Computed values

Calculations on YZrFeGe₂ (C2/m) with HSE06 yield a volume of 18.0 Å³/atom.